Computed values

## monoclinic Li2Sc2STe3 in C2, no. 5
r2SCAN+D3(BJ)-ATM results
mean electron effective mass: 1.12 electron masses

## rhombohedral Li4AgBr5 in R3m, no. 160
vdW-DF-cx results
volume: 26.8 Å³ per atom

## Hg2MgSe2Te in Immm
HSE06 results
formation energy: -0.42 eV per atom

## monoclinic Sr2LuWO6 in C2/m, no. 12
HSE06 results
remark: without LO-TO splitting
highest zone-center phonon frequency: 820 cm⁻¹

## rhombohedral Zr2AlC in R-3m, no. 166
HSE06 results
density of states within about 0.2 eV of the Fermi level: 0.258 states/eV per atom
mean Fermi velocity: 6.457 10⁵ m/s

## tetragonal NdInO in P4/nmm, no. 129
r2SCAN results
volume: 23.0 Å³ per atom

## orthorhombic CsRbNiO2 in Cmcm, no. 63
BEEF-vdW results
largest spin moment on one atom: 1.202 μB
energy of mixing from Cs2NiO2 and Rb2NiO2 in the I4/mmm structure: 6.878 meV/atom

## CsK2InCl6 in R3, -2% biaxial strain in the (0001) plane
SG4 results
mean electronic relative permittivity: 2.507
long-wavelength refractive index (mean over directions): 1.583
birefringence (extraordinary less ordinary index): 0.000